Computed values

HSE06 gives B2 In1 P2 Sb1 (P3m1) (remark: doubtful: it includes the strain energy of another functional's geometry) an enthalpy of formation of 0.20 eV per atom.
PBEsol predicts that SnSiO4 (Cmmm) has an enthalpy of formation of -2.13 eV per atom.
PET-OMat-S (machine-learned potential) gives Be4 Mg3 S3 Te4 (R3m) an enthalpy of formation of -0.68 eV per atom.
PBEsol predicts that Ag2ZnF4 (Aem2) has an enthalpy of formation of -1.36 eV per atom.
r2SCAN gives Fe1 Ga1 Si2 (Cmcm) an enthalpy of formation of -0.05 eV per atom.
PBEsol gives Cu2 Fe1 Ni8 (C2/m) an enthalpy of formation of -0.01 eV per atom.
r2SCAN+D3(BJ) gives La2NBr2 (P-3m1) an enthalpy of formation of -2.07 eV per atom.
PET-OMAD-S (machine-learned potential) gives Mo1 N2 Ta3 (P3̄m1) (P3̄m1-type order, 12% pairs of dissimilar atoms) an enthalpy of formation of -0.80 eV per atom.